First-principles data

MACE-MPA-0 (machine-learned potential) predicts that the platinum tin silicide Pt₂SnSi₂ (P6₃/mmc, #194) has a formation enthalpy of -0.58 eV/atom.
r2SCAN predicts that intermetallic Hf₃Pd₂Al₃ (P6̄2m, #189) (ε_[11̄00] = -2%, uniaxial) has a DOS within ~0.2 eV of EF of 0.521 states/eV per atom.
HSE06+D3 predicts that C₆Br₆ (P2₁/c, #14) ((100) in-plane biaxial strain of +0.75%) has a unit-cell edge length a of 8.584 angstrom, a b-axis length of 4.197 angstrom, a c of 17.42 angstrom, a density ρ of 3.269 g/cm3, a mean nearest-neighbour distance of 1.634 angstrom and a minimum first-shell distance around C of 1.397 angstrom.
MACE-MPA-0 (machine-learned potential) gives intermetallic LiNbRhTl (F4̄3m, #216) a Voigt–Reuss–Hill shear modulus of 65.32 GPa, an aggregate Young's modulus Y (VRH) of 172.2 GPa, a C11 of 215.7 GPa, a C12 of 128.2 GPa, a C44 of 85.50 GPa and a ν (Hill average) of 0.318.
PBEsol predicts that ordered K₀.₂₅Na₀.₇₅I (Cmmm, #65) has a density ρ of 3.616 g/cm3, a mean nearest-neighbour distance of 3.228 angstrom, a unit-cell edge length a of 9.307 angstrom, a b-axis length of 13.12 angstrom, a c of 4.629 angstrom and an average of the 6 shortest interatomic distances from the Na site of 3.247 angstrom.
r2SCAN gives the gold silver indium antimonide Au₃AgIn₃Sb₂ (I4̄m2, #119) ((110) in-plane biaxial strain of -3%) (remark: doubtful) a strain energy of 8.564 meV/atom.
TM predicts that ordered Ta₀.₅Nb₀.₅Ir₃ (P6̄m2, #187) has a volume per atom of 14.7 Å³/atom.
LDA predicts that C5H7I2N5 (Pnma) (remark: doubtful: it includes the strain energy of another functional's geometry) has a formation enthalpy of -0.35 eV/atom.
GFN1-xTB (tight binding) gives Ga₃PAs₂ (I4̄m2, #119) a volume per atom of 23.5 Å³/atom.
PBEsol gives B20 CoGe (P2₁3, #198) ((001) in-plane biaxial strain of -1.2%) a strain energy of 3.490 meV/atom and an average in-plane stress (tensile positive) of -3.812 GPa.
vdW-DF3-opt1 gives intermetallic TiPdNiGa (F4̄3m, #216) a DOS within ~0.2 eV of EF of 0.834 states/eV per atom, a mean Fermi velocity ⟨vF⟩ of 2.855 10⁵ m/s, a Voigt–Reuss–Hill shear modulus of 26.92 GPa, an aggregate Young's modulus Y (VRH) of 76.89 GPa, a C11 of 184.6 GPa and a C12 of 174.3 GPa.
LDA+U+SOC gives YCuF6 (R-3) a total magnetic moment per atom of 0.25 μ_B/atom.